With BLYP, we obtain for MnFePd3Ni3 [Pmmm, No. 47] (at 1.5 GPa) a net magnetic moment μ of 1.19 Bohr magnetons per atom.